[HSE06@PBE] Y2TaNbO8 [Immm], at 20 GPa: theoretical smallest direct gap = 4.633 eV
[DFT (PBEsol)] MnSiN2 (manganese silicon nitride) [Cm], [001] axis strained uniaxially by -3%: total magnetic moment per atom = 0.00 Bohr magnetons per atom
[DFT (PBE)] VTaCSi [R3m], 5 GPa: density of states within about 0.2 eV of the Fermi energy = 0.900 states/eV per atom, average Fermi velocity = 3.475 10⁵ m/s
[GFN1-xTB (tight binding)] ordered Ge0.375Si0.625 [Cm], [100] axis strained uniaxially by -1.5% (remark: doubtful: the gap is so narrow that the bands may be inverted): hole effective mass (harmonic mean over directions) = 0.186 mₑ
[PET-OMAD-S (machine-learned potential)] CaCdO2 (calcium cadmium oxide) [P4/mmm], (001)-plane biaxial strain: +2.4%: V/N = 13.6 Å^3/atom
[DFT (PBE)] NaInO2 (sodium indate) [R-3m], 20 GPa: V/N = 11.0 Å^3/atom
[DFT (PBEsol)] Ta2ReRu intermetallic [Fm-3m]: density of states within about 0.2 eV of the Fermi energy = 0.648 states/eV per atom, average Fermi velocity = 4.622 10⁵ m/s
[r2SCAN meta-GGA] Cs2Cr6O13 (cesium chromium oxide) [C2/m]: largest local magnetic moment (spin contribution) = 2.440 μB
[DFT (PBEsol)] PbSe (lead selenide), 2D slab, same cell size and shape as SnSe: CBM depth below vacuum = 3.14 eV
[DFT (PBE)] Ge2SiC [Pmm2], +2% [010] uniaxial strain, lateral dimensions fixed: lowest zone-center optical phonon frequency (negative if imaginary) = 126.7 cm^-1
[r²SCAN+D3(BJ)] ordered AlSe0.75S0.25 [P3m1] (remark: doubtful: it includes the strain energy of another functional's geometry): formation enthalpy = -0.87 eV atom⁻¹
[TPSS] GeSi2 [C2/m], +1.2% uniaxial strain along [100]: theoretical smallest direct gap = 1.085 eV